Crystal & Space group & Functional & DOS near E$_F$ (about ±0.2 eV) [states/eV per atom] \\
\hline
SrPtAs & I4$_1$md, No. 109 & HSE & 0.310 \\